DFT results

Calculations on zinc incorporated on the gallium sublattice complexed with manganese incorporated on the gallium sublattice in wurtzite GaN (space group P6$_3$mc, hexagonal) (charge -1, spin 2, about Cs symmetry, nucleus: Ga with 4 N at 1.95 Å, 3.2 Å from the atom with the most spin, mean of 2 alike) with DD-PBE0 on HSE06 geometries (remark: the isotropic part lacks core polarization) yield an isotropic ⁶⁹Ga hyperfine coupling a of 9.47 MHz and an axial ⁶⁹Ga hyperfine coupling b (A∥ = a + 2b) of 0.69 MHz.

With PBEsol on HSE06 geometries, we obtain for Se on O's site in β-Ga2O3 (space group C2/m) (charge +3, spin 1/2, on the O site with 3 Ga at a mean 1.91 Å, about C1 symmetry, nucleus: Ga with 4 O at 1.81 to 1.89 Å, 3.1 Å from the atom with the most spin) (remark: this charge is never the stable one; the isotropic part lacks core polarization) an isotropic ⁶⁹Ga hyperfine coupling a of -21.3 MHz and an axial ⁶⁹Ga hyperfine coupling b (A∥ = a + 2b) of 0.15 MHz.

Calculations on Ga on As's site next to S on As's site in zinc-blende GaAs (space group F-43m) (charge 0, spin 1/2, about C1 symmetry, nucleus: Ga with 3 As at 2.44 to 2.48 Å and 1 Ga at 2.52 Å, 2.52 Å from the atom with the most spin) with PBEsol on HSE06 geometries (remark: sensitive to the k-mesh; the isotropic part lacks core polarization) yield an isotropic ⁶⁹Ga hyperfine coupling a of 357 MHz and an axial ⁶⁹Ga hyperfine coupling b (A∥ = a + 2b) of 45.9 MHz.